Q: What does HSE06 give for the (11-20) surface of Ti2CoNi2Si4 [No. 156] (3.8 Å slab)?
A: The theoretical band gap is 0.0 eV.

Q: What does HSE06 give for the (11-20) surface of Co2AgCu [No. 166] (3.9 Å slab) (remark: doubtful: it includes the strain energy of another functional's geometry)?
A: The surface energy is 1.2 J/m².

Task: estimate the GGA-PBEsol result for Ti substituting for Cr in hexagonal Cr2N (1-in-18 replacement).
Answer: substitution energy -1.5 eV

Task: estimate the r²SCAN result for the (100) surface of HfTiNiSi2 [No. 119] (7.6 Å slab).
Answer: mean distance to the nearest neighbour 2.445 Å, distance between the film's outermost nuclei 6.346 Å and shortest distance between two atoms 2.318 Å